Q: What does r2SCAN+rVV10 give for Ag2CdSnSe3S [Cm]?
A: The formation energy is -0.39 eV/atom.

Q: What does r2SCAN give for the (0001) surface of SrPt<sub>3</sub>Al<sub>2</sub> [P6/mmm] (top layer half a layer of SrAl<sub>2</sub>, then 3 Pt)?
A: The work function is 3.47 eV.

Q: What does r2SCAN give for the (01-12) surface of Mo3Te4 [R-3] (ending in Te over half a plane of Te and Mo)?
A: The tensile surface stress averaged over directions is 0.3 N/m.

Q: What does HSE06 give for Y-site Mg in fergusonite YTaO<sub>4</sub> [C2/c] (remark: further charges may be stable)?
A: The transition level above valence band (+3/-1) is 0.98 eV and the transition level below conduction band (+3/-1) is 4.73 eV.

Task: estimate the r2SCAN with HSE06 band edges result for P-site O in MgSiP<sub>2</sub> [Pna2<sub>1</sub>] (Wyckoff site 4a, x = 0.05, y = 0.61, z = 0.36).
Answer: zero phonon line (electron capture at charge +1) 1.40 eV, relaxation energy (electron capture at charge +1) 0.49 eV, mean phonon energy (electron capture at charge +1) 25 meV, classical barrier to nonradiative capture (electron capture at charge +1) 0.43 eV, emission peak if radiative (electron capture at charge +1) 0.91 eV and emission width at 300 K (electron capture at charge +1) 0.39 eV

Q: What does r2SCAN+rVV10 with HSE06 band edges give for Al on the Sb site in Sr<sub>3</sub>AlSb<sub>3</sub> [Cmce] (8f site at (0, 0.21, 0.39))?
A: The transition level above valence band (+1/0) is 0.18 eV, the transition level below conduction band (+1/0) is 0.85 eV, the transition level above valence band (0/-1) is 0.47 eV and the transition level below conduction band (0/-1) is 0.55 eV.

Task: estimate the r2SCAN+U result for the (101) surface of Ba<sub>2</sub>MnTaO<sub>6</sub> [I4/mmm] (top layer half a layer of Mn, then BaO<sub>2</sub>).
Answer: empty surface states below conduction bottom 0.27 eV and tensile surface stress averaged over directions -1.5 N/m

Q: What does r2SCAN+U give for the (310) surface of Zn2VO(PO4)2 [I4cm] (ending in O over O, O and ZnOP)?
A: The surface energy is 0.76 J/m2.

Task: estimate the r2SCAN+rVV10 with HSE06 band edges result for Cu-site Dy in BaCuScTe<sub>2</sub>Se [Cmcm] (remark: further charges may be stable; 4f levels left out).
Answer: transition level above valence band (+2/+1) 0.94 eV, transition level below conduction band (+2/+1) 0.07 eV, transition level above valence band (+1/0) 1.00 eV and transition level below conduction band (+1/0) 0.02 eV

Q: What does r2SCAN give for the (010) surface of LaNiIn4 [Cmcm] (ending in 2 In over In and, on the other side, ending in In over La)?
A: The mean surface energy is 0.92 J/m² and the mean tensile surface stress averaged over directions is 0.8 N/m.

Q: What does r2SCAN+rVV10 with HSE06 band edges give for interstitial H in K3AlP2 [P-1] (remark: further charges may be stable)?
A: The transition level above valence band (+1/-1) is 0.54 eV and the transition level below conduction band (+1/-1) is 0.87 eV.

Task: estimate the r2SCAN result for the (100) surface of TiP<sub>2</sub>S<sub>6</sub> [Fdd2] (top layer half a layer of S, then S, P, half a layer of S and Ti).
Answer: theoretical gap at face 1.53 eV

Task: estimate the r2SCAN result for the (10-11) surface of NaTmS2 [R-3m] (ending in half a plane of Na over S, from the bulk band edges) (remark: 4f levels left out).
Answer: ionization energy 5.39 eV

Task: estimate the r2SCAN with HSE06 band edges result for an As vacancy in Ag<sub>2</sub>VO<sub>2</sub>(AsO<sub>4</sub>) [P-1] (remark: further charges may be stable).
Answer: unpaired electrons (charge +1) 0.00, unpaired electrons (charge 0) 1, unpaired electrons (charge -1) 2, unpaired electrons (charge -2) 1, unpaired electrons (charge -3) 2 and unpaired electrons (charge -4) 1

Q: What does r2SCAN with HSE06 band edges give for O vacancy in kyanite (Al2SiO5) [P-1] (site 2i at 0.44 0.72 0.94) (remark: further charges may be stable)?
A: The unpaired electrons (charge +2) is 0.00, the unpaired electrons (charge +1) is 1 and the unpaired electrons (charge 0) is 0.00.

Task: estimate the r2SCAN with HSE06 band edges result for an O interstitial in Ba<sub>4</sub>Nb<sub>2</sub>TeO<sub>12</sub> [R3m] (remark: further charges may be stable).
Answer: unpaired electrons (charge +4) 0.00, unpaired electrons (charge +3) 1, unpaired electrons (charge +1) 1, unpaired electrons (charge 0) 0.00 and unpaired electrons (charge -2) 0.00

Task: estimate the r2SCAN result for a chemically disordered alloy of Fe<sub>2.25</sub>Ni<sub>0.75</sub>Ge [Pm-3m].
Answer: mean sizes of spin moments in atomic spheres (Fe) 2.75 μB, mean sizes of spin moments in atomic spheres (Ni) 0.35 μB and mean sizes of spin moments in atomic spheres (Ge) 0.10 μB

Q: What does HSE06 give for the (013) surface of Ag<sub>2</sub>MgInF<sub>7</sub> [Imma] (top layer 2 F, then F, from the bulk band edges)?
A: The ionization energy is 7.76 eV.

Q: What does r2SCAN with HSE06 band edges give for Cd on the Ag site in Ag<sub>2</sub>CdO<sub>4</sub> [I4<sub>1</sub>/a] (in equilibrium with the host's decomposition products)?
A: The formation energy with Fermi level at valence band top (charge -1) is 3.21 eV.

Q: What does r2SCAN+rVV10 with HSE06 band edges give for Hg-site Li in Na<sub>4</sub>HgP<sub>2</sub> [R-3m] (Δμ at the growth limit of lowest defect ΔH<sub>f</sub>) (remark: further charges may be stable)?
A: The formation energy with Fermi level in mid gap is 0.90 eV.

Task: estimate the r2SCAN result for the (10-1) surface of SrCa3Cu [P21/m] (ending in Ca over Ca and Sr).
Answer: surface energy 0.38 J/m2

Q: What does HSE06 give for interstitial Te in defect chalcopyrite CdAl2Te4 [I-4] (remark: further charges may be stable)?
A: The transition level above valence band (+2/0) is 0.66 eV, the transition level below conduction band (+2/0) is 1.91 eV, the transition level above valence band (0/-2) is 2.22 eV and the transition level below conduction band (0/-2) is 0.36 eV.

Task: estimate the HSE06 result for the (001) surface of NiGeO3 [Pmma] (ending in O over Ge and 2 O, from the bulk band edges).
Answer: ionization energy 8.33 eV

Task: estimate the r2SCAN result for the (001) surface of BaPd [Cmcm] (ending in half a plane of BaPd over BaPd).
Answer: work function 2.63 eV

Q: What does r2SCAN+rVV10 give for one germanium and one tin atom with their lattice sites swapped in SnGeTe<sub>2</sub> [Pm] (charge: 0)?
A: The energy to exchange two nearby atoms is -0.09 eV.

Q: What does r2SCAN give for the (10-11) surface of Ir [P6<sub>3</sub>/mmc] (top layer Ir, then Ir and Ir)?
A: The work function is 5.39 eV.
Measurements on Ir (fcc, Fm-3m) find a work function of 5.3 eV (polycrystal).

Task: estimate the r2SCAN with HSE06 band edges result for vanadium on the Cu site in RbCu<sub>2</sub>VS<sub>4</sub> [Ama2] (4b position, fractional coordinates 0.25, 0.4, 0.25) (remark: further charges may be stable).
Answer: transition level above valence band (+2/+1) 0.01 eV, transition level below conduction band (+2/+1) 2.14 eV, transition level above valence band (+1/0) 0.88 eV, transition level below conduction band (+1/0) 1.26 eV, transition level above valence band (0/-1) 1.79 eV and transition level below conduction band (0/-1) 0.36 eV

Task: estimate the r2SCAN+rVV10 result for the (10-11) surface of La3MgBi5 [P63/mcm] (ending in LaBi over Bi).
Answer: work function 3.83 eV

Q: What does r2SCAN give for the (101) surface of Ti<sub>5</sub>Si<sub>3</sub> [I4/mcm] (top layer half a layer of Si, then Ti)?
A: The mean surface energy is 2.34 J/m² and the mean tensile surface stress averaged over directions is 1.0 N/m.

Q: What does r2SCAN with HSE06 band edges give for Cu-site Pm in Cu<sub>2</sub>ZnSiTeS<sub>3</sub> [Cm] (remark: further charges may be stable; 4f levels left out)?
A: The transition level above valence band (+2/+1) is 1.06 eV, the transition level below conduction band (+2/+1) is 0.79 eV, the transition level above valence band (+1/0) is 1.57 eV and the transition level below conduction band (+1/0) is 0.28 eV.

Task: estimate the r2SCAN result for dilute-limit Ba incorporation in SrCo<sub>2</sub>Ge<sub>2</sub> [I4/mmm] (remark: it replaces Sr).
Answer: heat of solution at saturation 0.52 eV and change of volume 9.0 Å³ per solute atom

Task: estimate the DD-RSH-CAM result for Zn-site Ta in zinc blende ZnSe.
Answer: zero phonon line (electron capture at charge +2) 1.93 eV, relaxation energy (electron capture at charge +2) 0.32 eV, mean phonon energy (electron capture at charge +2) 25 meV, lower bound on the Huang Rhys factor (electron capture at charge +2) 12.7, classical barrier to nonradiative capture (electron capture at charge +2) 2.01 eV and emission peak if radiative (electron capture at charge +2) 1.61 eV